V2W2O11 [P212121] / r2SCAN+U / bulk modulus K 47 GPa